Calculated properties

VMg2O4 in Fd-3m, no. 227, vanadium-site lithium, 1 in 4 by PBEsol+SOC => mean density of states in a window of roughly ±0.4 eV centred on E_F 0.126 states/eV per atom, total spin moment m_s of the cell 0.000 μB, largest on-site spin moment 0.000 μB